Computed values

| Crystal | Case | Method | Theoretical occupied-unoccupied gap [eV] |
|---|---|---|---|
| palmierite-type barium orthovanadate | Rh-on-vanadium substitution, 1-in-4 replacement | EV93 | 1.078 |